Calculated properties

Compound, Symmetry, Method, Remark, Extinction coefficient at 589 nm
tin diselenide, "R-3m, rhombohedral", r2SCAN+D3(BJ), doubtful, 0.244